Calculated properties

## a-InGaZnO₄ at a low density of 5.24 g/cm³, O atom (bonded to 1 In, 2 Ga and 1 Zn; 3.48 Å from the defect) at interstitial H (charge +1; as a hydroxyl; nearest metals Ga at 2.4 Å, Zn at 2.5 Å, In at 2.9 Å, Zn at 2.9 Å and Zn at 3.0 Å)
HSE06 on r2SCAN geometries results
remark: such values missed their lab check; a learned potential made the glass; includes a lasting rearrangement of the glass
C_Q (e²qQ/h) of ¹⁷O: 2.80 MHz